DFT results

Calculations on interstitial Cl in ZrSiO4 in I41/amd with DFT-r2SCAN yield a nearest-neighbour Cl–O distance, charge state +4 of 1.51 angstrom, a nearest-neighbour Cl–O distance, charge state +3 of 1.59 angstrom, a nearest-neighbour Cl–O distance, charge state +1 of 1.85 angstrom, a nearest-neighbour Cl–Si distance, charge state -1 of 2.24 angstrom and a nearest-neighbour Cl–Si distance, charge state -2 of 2.17 angstrom.